Computed values

DFT (LDA) run on an antiparallel bilayer of MoSi2N4 in AbBcBbA CbBaBbC stacking, sites lettered from the bottom, anions in capitals (remark: not checked against measurements) finished: energy relative to AbBcBbA BaAcAaB stacking = 38.86 meV per unit cell, vertical distance between the nearest atomic planes of adjacent layers = 3.176 Å, interlayer shear mode of rigid layers = 6.8 1/cm, layer-breathing mode (LBM) frequency for rigid layers = 23.7 1/cm